## Cs₅As₃O₁₀ [P4₁2₁2]
DD-r2SCANH with spin-orbit coupling results
DD-r2SCANH minimum direct gap minus fundamental gap: 0.00 eV